DFT results

[HSE06 ΔSCF on r2SCAN+rVV10 geometries] hydroxylated α-cristobalite SiO2(101) (single silanols, 4.9 OH/nm²), O atom (in C12H29O4Zr; bonded to C and Zr; one of 3 alike) of reacted Zr(OiPr)4 (turned into C12H29O4Zr (with H from the slab, on O)), surface concentration Γ = 0.61 nm⁻² (remark: its lab check passed, but had no case like this; other products may be lower): core-level O 1s binding energy (from the vacuum level of the adsorbate-free surface, calibrated to one measured line) = 535.77 eV, core-level O 1s binding-energy shift (relative to the substrate's own line) = -2.18 eV
[RPBE ΔSCF on r2SCAN+rVV10 geometries] clean Mo(110) surface, O atom (bonded to C and Ru, and to 2 Mo of the surface) of intact adsorbed Ru(acac)3, surface concentration Γ = 0.65 nm⁻² (remark: its lab check passed, but had no case like this; partly dissociated, with a bond stretched by over 18%; at best metastable, as a reacted form is lower): core-level O 1s binding energy (from the Fermi level, calibrated to one measured line) = 531.74 eV